- Mg2Au5Ga [I4/mmm, tetragonal]: DFT (r2SCAN) reflectivity (450 nm) 69 %, reflectivity (550 nm) 75 %, reflectivity (633 nm) 83 %, reflectivity (650 nm) 83 %
- BiInSn2Se5 [Cmc21, orthorhombic]: r²SCAN+rVV10 ⟨q_Bader⟩(Bi) 1.14 e, ⟨q_Bader⟩(In) 1.09 e, ⟨q_Bader⟩(Sn) 0.93 e, ⟨q_Bader⟩(Se) -0.82 e
- Re2O4Cl5 [P1, triclinic]: r²SCAN+rVV10 shifted to the HSE06 gap index of refraction at 589 nm along a principal axis tilted 55° from b 2.00, refractive index at 589 nm at 26° to the c axis 2.14, index of refraction at 589 nm along a principal axis tilted 41° from b 2.17
- Na2CaPd2O6 [C2/m, monoclinic]: r²SCAN shifted to the HSE06 gap n(0) 2.33, ε_inf 5.42, RI at 589 nm 2.50, double refraction at long wavelengths 0.294, optical birefringence at 589 nm 0.371, reciprocal dispersive power 8.3
- Sr2Cu7 [R-3m, rhombohedral]: DFT (r2SCAN) Sr 4d partial density of states at the Fermi level per eV per Sr atom 0.69, Cu 3d partial density of states at the Fermi level per eV per Cu atom 0.097
- Dy2Mo3Si4 [P21/c]: DFT (r2SCAN) enthalpy of formation -0.70 eV per atom
- YMg2Ga3 [P-3m1, trigonal]: DFT (r2SCAN) theoretical E_gap 0.00 eV
- Y3Pd2Zn7 [R-3m]: DFT (r2SCAN) spectral position of the reflectivity minimum 440 nm, R_min at the reflectivity dip 36 %
- Hf3NiIr2Al3 [P-62m, hexagonal]: DFT (r2SCAN) average Bader volume of Hf 13.3 Å³, average Bader volume of Ni 24.5 Å³, average Bader volume of Ir 28.0 Å³, average Bader volume of Al 9.2 Å³
- Sc2S3 (scandium sesquisulfide) [R-3, rhombohedral]: DFT (r2SCAN) average volume per atom 21.8 Å³/atom
- Zr2TiPd3 [Imma]: DFT (r2SCAN) nearest-neighbour Ti–Pd distance 2.67 Å, nearest-neighbour Zr–Pd distance 2.87 Å
- K2ZnSe2 [Ibam, orthorhombic]: r²SCAN+rVV10 shifted to the HSE06 gap E_onset (direct absorption, α = 1/μm) 3.33 eV, theoretical absorption onset relative to the band gap 0.03 eV, E_onset (direct absorption, α = 10/μm) 4.12 eV, α_direct at λ = 589 nm 0.00 per μm, theoretical maximum power conversion efficiency of a 0.5 μm thick solar cell from direct absorption 2.1 %
- Rh2TiGa [Fm-3m, cubic]: DFT (r2SCAN) ⟨q_Bader⟩(Rh) -0.95 e, ⟨q_Bader⟩(Ti) 1.52 e, ⟨q_Bader⟩(Ga) 0.38 e
- Ta9Nb2 [C2/m, monoclinic]: DFT (r2SCAN) ⟨q_Bader⟩(Ta) -0.04 e, ⟨q_Bader⟩(Nb) 0.17 e
- Y4AlGe3 [Pmm2, orthorhombic]: DFT (r2SCAN) L* 71, color coordinate a* -3, CIE b* -2, chroma C* 3
- Cs2MnGaH6 [P-3m1]: DFT (r2SCAN) energy above hull (E_hull) 64 meV atom⁻¹, E_coh per atom 2.33 eV per atom, mass density 4.19 g/cm³